Computed values

Cd3 Mg1 S1 Te3 (space group R3m); DFT-LDA; hole effective mass m<sub>h</sub>* harmonically averaged over directions 0.168 m0
CuCoNiO4 (space group Imma), neutral Cu vacancy, 28-atom cell, from the pure elements; SCAN+rVV10 (remark: doubtful: it includes the strain energy of another functional's geometry); energy of formation 1.9 eV
Ge3Te4 (space group C2/m), (010) surface, 9.9 Å film; HSE; N(E) within ~0.2 eV of E<sub>F</sub> 0.212 states/eV per atom
Ag2 Ca1 S2 (space group P-3m1); HSE; volume per atom 21 Å³ per atom
Bi2 Se3 (space group Cm); SevenNet-0+D3(BJ) (machine-learned potential); elastic constant C<sub>44</sub> 14.34 GPa; Voigt-Reuss-Hill Poisson ratio ν<sub>VRH</sub> 0.351
corundum-type In<sub>2</sub>S<sub>3</sub>, Bi-on-S substitution, 1 in 18; r²SCAN; unit-cell edge length a 6.623 Å; unit-cell parameter c 18.14 Å; doped-site bond distance d<sub>avg</sub>, averaged over the 4 nearest neighbours 2.943 Å; relative change in volume per atom 3.643 %
Mg1 Pb2 S2 Se1 (11-20) (space group P3m1), 6.1 Å film; HSE; surface energy σ 0.5 J m-2
Al3 Ga2 P3 Sb2 (space group Imm2), neutral Ga on the P site (next to 4 Al), 30-atom cell; SCAN0 (remark: doubtful: the moment doesn't fit the electron count, so bands are partly filled on this k-mesh); computed largest gap near E<sub>F</sub> 0.446 eV; computed energy gap between occupied and unoccupied states 0.000 eV; total spin moment per cell 1 μ_B; largest on-site spin moment 0.153 μ_B
Al2 As4 In3 Sb1 (space group Cm); BLYP+D3; computed electronic band gap 0.2 eV
Hf4C3Ge (space group P63/mmc), neutral C vacancy (site 1 of 2), 48-atom cell; r²SCAN; average outward displacement of the defect's nearest neighbors 0.103 Å; maximum host-atom displacement 0.103 Å
Pd8SnAs2 (space group P-1); BEEF-vdW; N(E) within ~0.4 eV of E<sub>F</sub> 0.406 states/eV per atom
Al3 Ir1 Ru2 Sc3 (10-10) (space group P-62m), 17.6 Å film; r²SCAN; work function φ 3.4 eV